Simulation summary

Calculations on TiIrGe in Ima2, #46 with r2SCAN meta-GGA yield a spontaneous magnetization of 0.13 T and a spin polarization at EF of 29 %.
With r2SCAN meta-GGA, we obtain for Ta4CrSi3 in I4/mcm, #140 a B0 of 206 GPa.